{"compound": "reaction Ru(CH3)Cp(CO)2* → Ru(CH2)Cp(CO)2* + H* on Ru(0001) precovered with 10.1 H per nm²", "system": "lateral cell area: 1.59 nm²", "method": "RPBE//rev-vdW-DF2", "remark": "the search may have missed a lower arrangement of the layer", "activation barrier from the adsorbed reactant [eV]": 0.62, "energy of the transition state relative to the gas-phase reactant [eV]": 0.57, "energy of the transition state less that on the clean surface, both relative to the gas [eV]": 0.59}
{"compound": "reaction Rh(acac)(cod)* → Rh(cod)* + acac* on Rh(211)", "system": "acac: acetylacetonate, cod: 1,5-cyclooctadiene", "method": "rev-vdW-DF2", "remark": "this method missed its lab check; the barrier may be too low, as DFT didn't follow the whole path", "activation barrier from the adsorbed reactant [eV]": 0.23, "energy of the transition state relative to the gas-phase reactant [eV]": -3.28}